Computed values

Formula	Case	Method	Remark	Transition level above valence band of amorphous InGaZnO4 (+1/0) [eV]	Transition level below conduction band of amorphous InGaZnO4 (+1/0) [eV]	Transition level above valence band of amorphous SiO2 (+1/0) [eV]	Transition level below conduction band of amorphous SiO2 (+1/0) [eV]
N_O defect near the interface between amorphous SiO$_{2}$ and the amorphous InGaZnO$_{4}$ beneath it	layer: amorphous SiO$_{2}$, distance from interface 1: 0.3 Å, bonded atoms: 1 In + 1 Si + 1 Zn	HSE	one site in one model; a metastable level; includes a wider rearrangement of the stack; this method missed its lab check	2.10	0.52	2.50	4.97